First-principles data

compound & theory & remark & n-type barrier height [eV] & p-type barrier height [eV] \\
\hline
chalcopyrite CuAlTe2 (110) covered by fcc Ag (110) & r2SCAN+rVV10 with HSE06 band edges & this method failed a lab check: a barrier's change between two metals on one substrate & 1.43 & 0.682 \\
P42/mnm TaO2(100) on F-43m BAs(110) & r2SCAN+rVV10 with HSE06 band edges & this method failed a lab check: a barrier's change between two metals on one substrate & 1.11 & 0.649 \\
Cmcm YSi(001) on P42/mnm GeO2(101), fit 2 & r2SCAN+rVV10 with HSE06 band edges & this method failed a lab check: a barrier's change between two metals on one substrate & 0.0715 & 3.68 \\
P4/mmm MnPt(001) on Pm-3m BaZrO3(100) & r2SCAN+rVV10 with HSE06 band edges & this method failed a lab check: a barrier's change between two metals on one substrate & 0.626 & 4.05 \\